Formula, Space group, Case, Functional, Remark, Electron work function [eV], measured
MoRu2Ni2, I4mm, "(110) surface, 5.5 Å film", v2-sregTM, -, 4.79, -
tetragonal PtSi (platinum monosilicide), I4/mcm, "(101)-oriented surface, 8.0 Å slab", r²SCAN, -, 4.70, PtSi (Pnma): work function 5.4 eV (300 K)
Ca2GaSi, Amm2, "(110) surface, 8.9 Å film", MS-B86bl, -, 3.12, -
IrGeSe, -, "(001) film, about 14 Å thick (on the ordered crystal's own axes)", r²SCAN, -, 4.75, -
rhombohedral CNTaTi, R3m, "(11-20)-oriented surface, 4.6 Å slab", BEEF-vdW, -, 4.11, -
tetragonal Sb₂SnSr₂, P4/mbm, "(100)-oriented surface, 12.3 Å slab", DFT-LDA, doubtful, 3.22, -
hexagonal Cu₆La₂Sr, P6/mmm, "(10-10)-oriented surface, 12.8 Å slab", HSEsol, -, 3.18, -
hexagonal Al₃PtTa₂, P6₃/mmc, "(10-10)-oriented surface, 13.4 Å slab", GGA-PBEsol, -, 4.12, -
orthorhombic Ag₂O₄P, Fddd, "(001)-oriented surface, 5.9 Å slab", r²SCAN, -, 7.35, -
trigonal Cr₄Mo₂V₃, P-3m1, "(10-10)-oriented surface, 10.8 Å slab", N12, -, 3.66, -
rhombohedral Mg₈Pt₆Sc, R-3, "(0001)-oriented surface, 10.8 Å slab", rMS-RPBEl, -, 3.20, -
tetragonal AlCa₂Sr, P4mm, "(110)-oriented surface, 8.2 Å slab", r²SCAN+rVV10, -, 2.97, -
hexagonal Ge₃Ir₂Ti₃, P-62m, "(10-10)-oriented surface, 18.3 Å slab", r²SCAN+SOC, -, 4.65, -
HfZr2Co3, P-3m1, "(10-10) surface, 3.8 Å film", r²SCAN, doubtful, 3.36, -
rhombohedral Ni₂Pd₂Zn₃, R-3m, "(10-11)-oriented surface, 10.5 Å slab", GGA-PBEsol, -, 4.29, -
antifluorite potassium hexabromoiridate, -, "(111)-oriented surface, 11.7 Å slab", HSE, "doubtful: the cells may be in different spin or electronic states, so their differences needn't come from the stated change", 6.56, -
TiSTe, R-3m, "sheet, 3 layers", rVV10, doubtful, 4.81, -
AuCuMgY, -, "thin film exposing the (110) face, film thickness ~7 Å", optB88-vdW, -, 3.58, -
PtTe₅, -, "thin film exposing the (100) face, thickness of about 10 Å, with substitution of the outermost Te by S", GGA-PBEsol, -, 5.63, -
monoclinic GaLa₃Si, P2₁/m, "(010)-oriented surface, 4.9 Å slab", r²SCAN, -, 2.78, -
tetragonal MoO₆Ta₂, P4₂/mnm, "(001)-oriented surface, 12.8 Å slab", GGA-PBEsol, -, 3.81, -
monoclinic CuLaPdSn₂, P2₁/m, "(010)-oriented surface, 13.4 Å slab", HSE, -, 4.08, -
GeSeTe, Pmm2, "sheet, 1 layer", rVV10, doubtful, 4.77, -
tetragonal HfInPd₂, P4/mmm, "(110)-oriented surface, 7.1 Å slab", r²SCAN+SOC, -, 4.34, -